Calculated properties

V2AlC (space group P63/mmc), Ga migration by the vacancy mechanism, on Al's site, paired with a vacancy of Al by PBEsol on r2SCAN geometries (remark: the same calculation in r2SCAN missed its lab check; diffusion in real samples may be far faster) → equilibrium-vacancy diffusion activation energy with μ_Al set to bulk Al 3.67 eV
hexagonal La₂O₃ (space group P3̄m1, #164), (N_O + V_La) complex, charge +2, at a 4-fold site of O, C1 symmetry, local vibrational mode: the highest of 3, mainly a stretch of O-N by HSE06 at r2SCAN's lattice (remark: its lab check passed, but had no case like this) → harmonic vibrational wavenumber 1447 1/cm
wurtzite OZn, Niᵢ defect, q = +2, S = 2/2, without phonon–carrier scattering, n_def = 1×10²⁰ cm⁻³ by HSE06 (partly with r2SCAN force constants) + T-matrix and Boltzmann transport (remark: the same calculation in r2SCAN missed its lab check on dopants that give free carriers; the defect's scattering is probably a little low; leaves out scattering by the defect's spin or reorientation) → phonon thermal conductivity normal to the c-axis at 300 K 33.4 W/m·K, κph(300 K) along c 33.9 W/m·K
amorphous In-Ga oxide (In:Ga = 1:2), O atom (neighbours Ga at 1.88 Å (which has 4 O), Ga at 1.90 Å (4 O), Ga at 1.91 Å (4 O); 2.08 Å from the defect) at an O vacancy (charge +2; the missing O was bonded to 3 Ga; nearest metals Ga at 2.0 Å, Ga at 2.1 Å, Ga at 2.2 Å, In at 3.2 Å and Ga at 3.7 Å), 1 eV broadening, energy scale calibrated to ZnO's measured peak by r2SCAN with a full core hole (remark: such values missed their lab check; a learned potential made the glass; includes a lasting rearrangement of the glass) → onset energy of the oxygen K-edge NEXAFS spectrum at the 0.25 Mb level 533.05 eV, O K-edge absorption centroid position in the 528–548 eV window 538.77 eV, O K-edge XANES peak energy (peak 1 of 3) 534.4 eV, energy of the 2nd of 3 maxima in the oxygen K-edge X-ray absorption spectrum 537.4 eV, energy position of peak 3 of 3 in the O K-edge absorption spectrum 546.3 eV
amorphous In-Zn oxide (In:Zn = 1:1), O atom (bonded to 3 In and 1 Zn; 3.91 Å from the defect) at interstitial H (charge +1; as a hydroxyl; nearest metals Zn at 2.2 Å, In at 2.6 Å, In at 2.7 Å, In at 2.7 Å and In at 2.9 Å) by r2SCAN meta-GGA (remark: such values missed their lab check; a learned potential made the glass) → ¹⁷O C_Q -2.30 MHz, electric field gradient asymmetry parameter 0.78
interstitial oxygen in amorphous gallium zinc oxide (Ga:Zn = 1:2), relative to (1/2)O₂ with EF at the CB minimum, site whose relaxed q = 0 state is a peroxy group, bonds in Å: first O to Ga 1.89 and Zn 1.98, second O to Zn 1.96 and 1.98 by HSE06 (relaxed in HSE06) (remark: a learned potential made the glass; not checked against measurements, and a related check on crystals missed; one site in one model; a lower form of another sort isn't counted) → defect formation energy, q = -1 -0.45 eV
NiF2(110), top Ni atom (originally bonded to 5 F) carrying 2 C2H5 (the surface has 2 F fewer), 1.20 nm² cell by r2SCAN+rVV10 (remark: electrons also move or pair) → atomic charge of Ni from Bader analysis 0.93 e, total ligand charge by Bader partitioning -0.20 e, outward relaxation of the Ni atom 0.31 angstrom, minimum bond length of the Ni atom to the surface 1.96 angstrom, number of bonds anchoring the nickel atom to the surface that remain 3
gas-phase dissociative ionization e⁻ + GaCl2(OiPr) → GaCl(OiPr)⁺ + Cl + 2 e⁻ by CCSD(T)//ωB97X-D3(BJ) (remark: not checked against measurements) → thermochemical threshold at 0 K 11.70 eV
a-Al₂O₃ between two TaN(001) contacts (4.8 extra O/nm²), N vacancy (4.4 Å into the electrode from the electrode's outer plane; nearest its centre are Ta at 1.8 Å, Ta at 1.9 Å and Ta at 2.1 Å) in a stack by PBEsol on r2SCAN geometries (remark: atoms' shifts narrowly missed their lab check; one small model of the interface; the stack has a lower, rebuilt form) → defect-induced Ta 4f BE shift in the initial-state approximation (one atom, 1.8 Å from the defect center) -0.71 eV, defect-induced Ta 4f BE shift in the initial-state approximation (one atom, 1.9 Å from the defect center) -0.46 eV, defect-induced initial-state Ta 4f binding-energy shift averaged over 2 atoms 2.1 Å from the defect center -0.40 eV, initial-state contribution to the defect-induced Ta 4f binding-energy shift ΔEB of an individual atom 2.2 Å from the defect center (algebraically lower of 2 distinct shifts at that distance) -0.44 eV, defect-induced initial-state Ta 4f binding-energy shift for one atom 2.2 Å from the defect center (higher-valued of 2 site types at that distance) -0.30 eV, initial-state contribution to the defect-induced N 1s binding-energy shift ΔEB of an individual atom 3.0 Å from the defect center (algebraically lower of 2 distinct shifts at that distance) -0.10 eV
bromellite (BeO), La_Be defect, defects of charge +1 at 1×10²⁰ cm⁻³, no scattering by free electrons or holes, mean over crystal directions by r2SCAN + T-matrix and Boltzmann transport (remark: this method missed its lab check on dopants that give free carriers; the defect's scattering is probably a little low) → LTC at 300 K with a 20 nm boundary MFP 38.4 W/m·K, LTC at 300 K with a 100 nm boundary MFP 72.6 W/m·K, LTC at 300 K with a 1000 nm boundary MFP 97.7 W/m·K
a-InGaZnO₄ model prepared by cooling at 3 K/ps, O atom (bonded to 2 In and 2 Ga; 3.13 Å from the defect) at an O vacancy holding one H (charge -1; as H on metal; the missing O was bonded to 1 In, 1 Ga and 1 Zn; nearest metals Zn at 1.7 Å, In at 2.0 Å, Ga at 2.6 Å, Ga at 3.4 Å and Ga at 3.6 Å) by r2SCAN meta-GGA (remark: not checked against measurements; a learned potential made the glass; metals trap two of the electrons, and in HSE06 such forms are almost never as stable as charge +1; without the cell's charged background, about 0.2 eV higher per unit of positive charge; with the core hole its sign may differ) → O 1s BE shift (initial state only) vs. mean O BE of the defect-free film 0.60 eV, O 1s binding energy shift in the initial-state approximation, relative to the same atom without the defect -0.12 eV
H₂O* → OH* + H* on Ir(111) precovered with 2.9 CH₂CHCH₂/nm², A = 1.03 nm² by optB88-vdW//rev-vdW-DF2 (remark: not checked against measurements) → ΔE of reaction with adsorbates at infinite separation -0.01 eV